DFT results

| Crystal | Space group | System | Method | Result | lab value |
|---|---|---|---|---|---|
| Ru2AlGe2 | I4/mmm | - | r2SCAN | mass density 8.82 g/cm^3; E$_{hull}$ (compound itself excluded from the hull) 147 meV per atom; crystal binding energy relative to isolated atoms 5.11 eV/atom; density of states at the Fermi level 0.31 per eV per atom | - |
| Sr3LaRu2Ta2O12 | P-1 | - | r2SCAN | mass density 7.58 g/cm^3; crystal binding energy relative to isolated atoms 6.41 eV/atom; density of states at the Fermi level 0.155 per eV per atom | - |
| Na$_{2}$ZrCl$_{6}$ (sodium zirconium chloride) | P4$_{2}$/mnm | - | r²SCAN+rVV10 | mass density 2.49 g/cm^3; crystal binding energy relative to isolated atoms 3.97 eV/atom | Na2ZrCl6 (P-3m1): density = 2.34 g/cm³ |
| K$_{2}$AlNbO$_{5}$ | Ima2 | NM calculation | r2SCAN | mass density 3.73 g/cm^3; crystal binding energy relative to isolated atoms 5.61 eV/atom | - |
| double perovskite Ca₂MnWO₆ | - | - | r²SCAN+U | mass density 5.72 g/cm^3; E$_{hull}$ (compound itself excluded from the hull) -17 meV per atom | - |
| CsGa$_{3}$Th$_{3}$Te$_{3}$ | P-31m | - | r²SCAN+rVV10 | mass density 7.06 g/cm^3; E$_{hull}$ (compound itself excluded from the hull) 33 meV per atom; crystal binding energy relative to isolated atoms 4.74 eV/atom; density of states at the Fermi level 0.21 per eV per atom | - |
| CaThBr$_{6}$ | Pmma | - | r²SCAN+rVV10 | mass density 5.36 g/cm^3; E$_{hull}$ (compound itself excluded from the hull) 44 meV per atom; crystal binding energy relative to isolated atoms 4.21 eV/atom | - |
| Mn$_{6}$Fe$_{16}$Ge$_{7}$ | Fm-3m | - | r2SCAN | mass density 7.30 g/cm^3; E$_{hull}$ (compound itself excluded from the hull) 144 meV per atom; crystal binding energy relative to isolated atoms 4.15 eV/atom; density of states at the Fermi level 0.48 per eV per atom | - |
| Hf2CuB3 | P-3m1 | - | r2SCAN | mass density 10.92 g/cm^3; E$_{hull}$ (compound itself excluded from the hull) 101 meV per atom; crystal binding energy relative to isolated atoms 6.61 eV/atom; density of states at the Fermi level 0.19 per eV per atom | - |
| Ca$_{2}$GaO$_{2}$(BO$_{3}$) | Ima2 | - | r2SCAN | mass density 4.10 g/cm^3; E$_{hull}$ (compound itself excluded from the hull) 75 meV per atom; crystal binding energy relative to isolated atoms 5.85 eV/atom | - |
| Pt$_{3}$Sn | P-6m2 | - | PBEsol | mass density 18.14 g/cm^3; E$_{hull}$ (compound itself excluded from the hull) 53 meV per atom; density of states at the Fermi level 0.44 per eV per atom | - |
| Zn$_{7}$CrTa$_{16}$O$_{48}$ | Cmmm | - | r²SCANh | mass density 8.44 g/cm^3; E$_{hull}$ (compound itself excluded from the hull) 13 meV per atom | - |
| TaMoS$_{3}$ | P2$_{1}$/m | - | r2SCAN | mass density 7.18 g/cm^3; E$_{hull}$ (compound itself excluded from the hull) 105 meV per atom; crystal binding energy relative to isolated atoms 5.46 eV/atom; density of states at the Fermi level 0.35 per eV per atom | - |
| hexagonal rhenium diboride | - | - | r2SCAN | mass density 12.68 g/cm^3; E$_{hull}$ (compound itself excluded from the hull) -91 meV per atom; crystal binding energy relative to isolated atoms 7.03 eV/atom; density of states at the Fermi level 0.20 per eV per atom | density = 12.7 g/cm³ |
| Ta$_{5}$P$_{4}$ | I4/m | - | r2SCAN | mass density 10.87 g/cm^3; E$_{hull}$ (compound itself excluded from the hull) 158 meV per atom; crystal binding energy relative to isolated atoms 6.69 eV/atom; density of states at the Fermi level 0.30 per eV per atom | - |
| Ca$_{2}$Mg$_{2}$ThGe$_{3}$O$_{12}$ | Ibca | - | r2SCAN | mass density 5.19 g/cm^3; E$_{hull}$ (compound itself excluded from the hull) 100 meV per atom; crystal binding energy relative to isolated atoms 5.66 eV/atom | - |
| Ti$_{3}$NbC$_{4}$ | Cmmm | - | r2SCAN | mass density 5.66 g/cm^3; E$_{hull}$ (compound itself excluded from the hull) 1 meV per atom; crystal binding energy relative to isolated atoms 7.28 eV/atom; density of states at the Fermi level 0.22 per eV per atom | - |
| LaGdUO$_{6}$ | Imm2 | - | r2SCAN | mass density 8.60 g/cm^3; E$_{hull}$ (compound itself excluded from the hull) 11 meV per atom; crystal binding energy relative to isolated atoms 7.05 eV/atom | - |
| Zr$_{5}$Pt$_{2}$Cu$_{3}$In$_{3}$Sn$_{2}$ | C2 | - | r²SCAN+rVV10 | mass density 8.76 g/cm^3; crystal binding energy relative to isolated atoms 5.27 eV/atom | - |
| Sr2Nb2SiO7 | Pmc21 | - | r2SCAN | mass density 5.11 g/cm^3; E$_{hull}$ (compound itself excluded from the hull) 32 meV per atom; crystal binding energy relative to isolated atoms 6.43 eV/atom | - |
| TiCoGe | F-43m | - | r2SCAN | mass density 6.70 g/cm^3; E$_{hull}$ (compound itself excluded from the hull) 121 meV per atom; crystal binding energy relative to isolated atoms 4.88 eV/atom; density of states at the Fermi level 0.88 per eV per atom | - |
| NaGaO$_{2}$ (sodium metagallate) | Pnma | - | r²SCAN+rVV10 | mass density 4.86 g/cm^3; E$_{hull}$ (compound itself excluded from the hull) 120 meV per atom; crystal binding energy relative to isolated atoms 4.45 eV/atom | NaGaO2 (β-NaFeO2 type, Pna21): density = 3.91 g/cm³ |
| PdRuO$_{4}$ | Cmmm | - | r2SCAN | mass density 7.06 g/cm^3; E$_{hull}$ (compound itself excluded from the hull) -9 meV per atom; crystal binding energy relative to isolated atoms 4.47 eV/atom; density of states at the Fermi level 0.30 per eV per atom | - |
| NaSi$_{2}$N$_{3}$ | Cmc2$_{1}$ | - | r2SCAN | mass density 3.18 g/cm^3; E$_{hull}$ (compound itself excluded from the hull) -132 meV per atom; crystal binding energy relative to isolated atoms 5.35 eV/atom | - |
| GdBi4CrGe6Te15 | P3 | - | r²SCAN+rVV10 | mass density 6.87 g/cm^3; E$_{hull}$ (compound itself excluded from the hull) 65 meV per atom; crystal binding energy relative to isolated atoms 3.24 eV/atom | - |
| BiAsSe$_{3}$ | P2$_{1}$/c | - | r²SCAN+D4 | mass density 6.27 g/cm^3; E$_{hull}$ (compound itself excluded from the hull) 42 meV per atom | - |
| AlHf$_{3}$N$_{2}$ | P6$_{3}$/mmc | - | r2SCAN | mass density 11.47 g/cm^3; E$_{hull}$ (compound itself excluded from the hull) 31 meV per atom; crystal binding energy relative to isolated atoms 6.79 eV/atom; density of states at the Fermi level 0.28 per eV per atom | - |
| K$_{3}$Hf$_{4}$Ta$_{2}$N$_{9}$ | C2/m | - | r2SCAN | mass density 9.08 g/cm^3; E$_{hull}$ (compound itself excluded from the hull) 74 meV per atom; crystal binding energy relative to isolated atoms 6.23 eV/atom; density of states at the Fermi level 0.29 per eV per atom | - |
| Sr2CaZnGaAsO4 | P21/m | - | r2SCAN | mass density 5.16 g/cm^3; E$_{hull}$ (compound itself excluded from the hull) 58 meV per atom; crystal binding energy relative to isolated atoms 4.67 eV/atom | - |
| SrRuO$_{3}$ (monostrontium ruthenate) | Cmcm | - | r2SCAN | mass density 6.09 g/cm^3; E$_{hull}$ (compound itself excluded from the hull) 106 meV per atom; crystal binding energy relative to isolated atoms 5.27 eV/atom | SrRuO3 (orthorhombic, Pnma): density = 6.484 g/cm³ |
| Cs$_{3}$Mo$_{2}$O$_{8}$ | C2/m | - | r²SCAN+U | mass density 4.30 g/cm^3; E$_{hull}$ (compound itself excluded from the hull) 72 meV per atom | - |
| AgF$_{3}$ (silver(III) fluoride) | P2$_{1}$/c | - | r2SCAN | mass density 4.80 g/cm^3; E$_{hull}$ (compound itself excluded from the hull) 18 meV per atom; crystal binding energy relative to isolated atoms 2.52 eV/atom | - |